TiW(100) (Fd-3m) [bcc (100)] contact to BiF3(010) (Pnma) | r2SCAN+rVV10 with HSE06 band edges (remark: this method failed a lab check: a barrier's change between two metals on one substrate) | n-type barrier height 0.77 eV
Bi2Te3 monolayer contacted by PdTe2 | r2SCAN+rVV10 with HSE06 band edges (remark: this method failed a lab check: a barrier's change between two contacts, against spectra) | n-type barrier height -0.502 eV | p-type barrier height 0.939 eV
monolayer Bi2Se3 on Cr(100) | r2SCAN+rVV10 with HSE06 band edges (remark: the sheet didn't stay whole; this method failed a lab check: a barrier's change between two contacts, against spectra) | n-type barrier height -0.40 eV
I41md NbAs(001) on I4/mmm Rb2CaH4(001) | r2SCAN+rVV10 with HSE06 band edges (remark: this method failed a lab check: a barrier's change between two metals on one substrate) | n-type barrier height 3.28 eV | p-type barrier height 1.15 eV